Compound	System	Functional	Remark	¹⁷O C_Q [MHz]
low-density a-InGaZnO4 (ρ = 5.24 g/cm³)	O atom (bonded to 2 In and 1 Ga at 1.81 to 2.07 Å), defect-free quenched configuration #4	LAK on r2SCAN geometries	such values missed their lab check; a learned potential made the glass	4.80